First-principles data

r²SCAN gives Ag2LiSbTe4 (I-42m, tetragonal) a theoretical minimum direct band gap of 0.214 eV.